Simulation summary

compound	system	method	remark	electron impact energy at maximum σ_ion [eV]
gaseous AsCl2(NiPr2)	name: dichloro(diisopropylamino)arsine	binary-encounter-Bethe (BEB) theory on Hartree-Fock orbitals with an ωB97M-V threshold	not checked against measurements	74
gaseous Ti(O)H	name: hydridooxotitanium	binary-encounter-Bethe (BEB) theory on Hartree-Fock orbitals with an ωB97M-V threshold	not checked against measurements; its ionization threshold is unsure	76
gaseous BHCl	name: chlorohydridoboron	binary-encounter-Bethe (BEB) theory on G0W0 levels//ωB97X-D3(BJ)	not checked against measurements	66
gaseous TeMe(OSiMe3)	name: methyl(trimethylsiloxo)tellurium	binary-encounter-Bethe (BEB) theory on G0W0 levels//ωB97X-D3(BJ)	not checked against measurements	68
gaseous SiMe3(OH)	name: hydroxytrimethylsilane	binary-encounter-Bethe (BEB) theory on G0W0 levels//ωB97X-D3(BJ)	not checked against measurements	74
gaseous Zn(MeCp)	name: (methylcyclopentadienyl)zinc	binary-encounter-Bethe (BEB) theory on G0W0 levels//ωB97X-D3(BJ)	not checked against measurements	74